{"compound": "HgCd3TeS3", "space_group": "Cm", "system": "neutral Te vacancy, Te-rich", "method": "r²SCAN+rVV10", "formation energy [eV]": 1.95}
{"compound": "HfAl4C4", "space_group": "P-6m2", "system": "neutral Al vacancy, Al-rich", "method": "r2SCAN", "formation energy [eV]": 1.21}
{"compound": "IrOsSbTeS2", "space_group": "Pca2_1", "system": "neutral tellurium vacancy, μ_Te at the Te-rich limit", "method": "r²SCAN+rVV10", "formation energy [eV]": 4.48}
{"compound": "Ta5CuAu4", "space_group": "Cmmm", "system": "neutral copper vacancy, μ_Cu at the Cu-rich limit", "method": "PBEsol", "formation energy [eV]": 1.85}